First-principles data

Crystal, Symmetry, Case, Functional, Remark, Surface energy γ [J/m²]
Ce₂FeRu₃ (213̄1) surface, R3̄m, -, r2SCAN+rVV10, -, 1.9
Ta₂GeC (0001) surface, P6₃/mmc, -, r²SCAN, -, 2.3
Ca7CrV8O16, P1, (01-1) surface, r²SCAN, may be polar, 1.0
ScMg₅ (010) surface, Cmmm, -, r²SCAN, -, 0.8